Simulation summary

intermediate in the gas-phase ligand-exchange reaction WHCl5 + BH3 → WH2Cl4 + BH2Cl, singlet, with both the reactant and the product bonds by ωB97X-D3(BJ) -> W-Cl distance (bond that the reaction breaks) 2.46 Å, W-Cl Mayer bond order (bond that the reaction breaks) 0.54, B-H distance (bond that the reaction breaks) 1.40 Å, B-H Mayer bond order (bond that the reaction breaks) 0.34, W-H distance (bond that the reaction forms) 1.80 Å, W-H Mayer bond order (bond that the reaction forms) 0.49
product complex for the gas-phase abstraction reaction WOCl4 + GeH3 → WOCl3 + GeH3Cl, multiplicity: doublet by ωB97X-D3(BJ) -> W-Cl distance (bond that the reaction breaks) 2.58 Å, W-Cl Mayer bond order (bond that the reaction breaks) 0.40, Ge-Cl distance (bond that the reaction forms) 2.22 Å, Ge-Cl Mayer bond order (bond that the reaction forms) 0.79
gas-phase formation of WBr4Cl and Al(CH3)2Br from WBr5 and Al(CH3)2Cl via ligand exchange by ωB97X-D3(BJ) -> W-Cl distance (new bond in the first product) 2.21 Å, W-Cl Mayer bond order (new bond in the first product) 1.25, Hirshfeld charge on the W in the first product 0.41 e, Al-Br distance (new bond in the second product) 2.27 Å, Al-Br Mayer bond order (new bond in the second product) 1.12, Hirshfeld charge on the Al in the second product 0.55 e
the gas-phase protolysis WO(OH)Cl3 + H2O → WO(OH)2Cl2 + HCl by ωB97X-D3(BJ) -> W-Cl distance (reacting bond in the first reactant) 2.29 Å, W-Cl Mayer bond order (reacting bond in the first reactant) 1.11, Hirshfeld charge on the W in the first reactant 0.74 e, H-O distance (reacting bond in the second reactant) 0.96 Å, H-O Mayer bond order (reacting bond in the second reactant) 1.00
pre-reaction complex of the gas-phase protolysis WO(CH3O)Cl3 + CH3OH → WO(CH3O)2Cl2 + HCl, spin multiplicity 1 by ωB97X-D3(BJ) -> W-Cl distance (bond that the reaction breaks) 2.35 Å, W-Cl Mayer bond order (bond that the reaction breaks) 0.94, H-O distance (bond that the reaction breaks) 0.97 Å, H-O Mayer bond order (bond that the reaction breaks) 0.93, W-O distance (bond that the reaction forms) 2.43 Å, W-O Mayer bond order (bond that the reaction forms) 0.23